Calculated properties

Crystal; Space group; Case; Theory; Remark; Result
Sb2Te3; Pnma; sheet, 1 layer; optB86b-vdW; -; VBM depth below vacuum 4.92 eV
monoclinic ordered NiGe₀.₅Si₀.₅; P2₁/m; (010) slab, film thickness 8.4 Å; PBEsol; -; electron work function 4.77 eV
monoclinic PtPdTe₄; P2₁/c; (010) slab, film thickness 6.8 Å; PBEsol; -; calculated electronic band gap 0.22 eV
trigonal ordered Hf₀.₅Ti₀.₅N; P3̄m1; (101̄0) slab, film thickness 5.3 Å; LDA; -; electron work function 4.24 eV
rhombohedral Ti₃Nb₃Bi₂; R32; (101̄0) slab, film thickness 6.5 Å; r2SCAN; doubtful: it includes the strain energy of another functional's geometry; γ_surf 1.57 J/m2
orthorhombic In₂GaP₃; Imm2; (010) slab, film thickness 6.1 Å; r2SCAN; -; γ_surf 0.83 J/m2
monoclinic ordered SnS₁.₅Se₀.₅; Pm; -; PBE+D3(BJ); -; "cell parameter a 5.868 angstrom; cell parameter along the b axis 3.712 angstrom; lattice parameter c 6.421 angstrom; density ρ 4.898 g/cc; average nearest-neighbor distance ⟨dNN⟩ 2.607 angstrom; β angle of the conventional unit cell 90.03 degrees"
orthorhombic ordered Zr₀.₅Ti₀.₅Si₂; F222; -; r2SCAN; -; DOS near EF (about ±0.2 eV) 0.324 states/eV per atom
orthorhombic NaSi₂N₃; Cmc2₁; substitutional Cd on the Na site (Cd_Na), Cd doping level: 16.7%; r2SCAN; -; "cell parameter a 9.477 angstrom; cell parameter along the b axis 5.514 angstrom; lattice parameter c 4.895 angstrom; ⟨dNN⟩ (dopant site, 5-fold coordination) 2.597 angstrom; change in average atomic volume 1.270 %"
orthorhombic ordered Zr₀.₅Ti₀.₅Si; Pmn2₁; -; rSCAN; -; DOS near EF (about ±0.4 eV) 0.342 states/eV per atom
orthorhombic Ga₂AlAsSb₂; Imm2; (010) slab, film thickness 8.5 Å; PBEsol; -; conduction band minimum below the vacuum level 4.08 eV
monoclinic FeCo₄; C2/m; -; SevenNet-0 (machine-learned potential); -; mean atomic volume 11.1 Å3/atom